DFT results

CuRh2Ca3 (space group P4/mmm) / r²SCAN (remark: metallic, and in good metals electrons carry most of the heat) / bulk/shear modulus ratio 2.23 / longitudinal sound velocity 4.29 km/s / S-wave velocity V_S 2.27 km/s / average speed of sound 2.54 km/s / characteristic Debye temperature Θ 277 K / κ_ph,min 0.66 W m⁻¹ K⁻¹
AuSc4C2Sb (space group P-6m2) / r²SCAN / ε_2^inter(0.5 eV) 36 / ε_2^inter(0.75 eV) 36 / ε_2^inter(1 eV) 17 / ε_2^inter(1.25 eV) 14 / ε_2^inter(1.5 eV) 8.5 / ε_2^inter(2 eV) 15